First-principles data

According to the study of a defect (r2SCAN+rVV10, against HSE06's band edges), a C dopant on a Te site (CTe) in Cd4TeSe3 (space group Pmm2, no. 25) has a defect formation energy for a midgap Fermi level, minimized over the allowed atomic chemical potentials of 4.53 eV.

At the r2SCAN+rVV10 level, PbSc2S4 (space group Pnma) shows a formation energy per atom of -1.8 eV/atom.

According to DFT-r2SCAN, Al5CuSe8 (space group F-43m, no. 216) has a compression modulus of 77 GPa.

According to RPBE, a (10-14)-oriented Pt2PdSb2 surface (space group R-3m, no. 166) (remark: on (10−14), next to Pt) has a dissociative chemisorption energy of H2 with fragments on neighbouring sites at the RPBE level of 0.00 eV.

According to DFT-r2SCAN, a (110)-oriented ε-FeSi surface (space group P2_13, no. 198) has a surface formation energy of 2.1 J m-2.

According to RPBE, the (10-1) surface of Dy5SiS5 (space group Cm) has an E_ad of N using RPBE of -0.61 eV.

At the DFT-r2SCAN level, WInO4 (space group P-1, no. 2) shows a formation energy per atom of -2.1 eV/atom.

According to r2SCAN+rVV10, Hf5ZrN4 (space group C2/m) has a theoretical density of 12.43 g/cm3, a formation energy ΔE_cp relative to the most competing phases of 77 meV per atom, a crystal binding energy relative to isolated atoms of 7.46 eV/atom and a DOS at E_F of 0.42 per eV per atom.

According to DFT-r2SCAN, the (100) surface of MnPtSb (space group F-43m) has a surface formation energy of 1.2 J m-2.

At the r2SCAN+rVV10 level, a (211)-oriented CuPtCa surface (space group Imma, no. 74) shows a work function of 3.4 eV.

At the r2SCANh level, Sn7CrO16 (space group R-3, no. 148) shows a theoretical E_gap of 1.5 eV.

At the an estimate of Ce³⁺'s light (r2SCAN+U ΔSCF and a learned potential's force constants, scaled to measurement) level, GdB2O5H (space group P2_1/c, no. 14) shows a predicted energy of the 5d–4f luminescence of Ce³⁺ of 3.32 eV.

At the r2SCAN+rVV10 level, a (001)-oriented In2GeSe surface (space group P2_1/m, no. 11) shows a surface formation energy of 0.3 J m-2.

At the DFT-r2SCAN level, the (10-10) surface of PdBi (space group P63/mmc) shows a work function of 4.2 eV.

According to r2SCAN+rVV10, Ga2Hg5Se8 (space group I-4m2, no. 119) has a theoretical density of 7.25 g/cm3, a formation energy ΔE_cp relative to the most competing phases of 21 meV per atom and a crystal binding energy relative to isolated atoms of 2.47 eV/atom. As measured, Ga2Hg5Se8 (cubic) has a density of 7.3806 g/cm³ (X-ray density).

At the r2SCAN+rVV10 level, A15 SnMo3 shows a formation energy per atom of 0.0 eV/atom.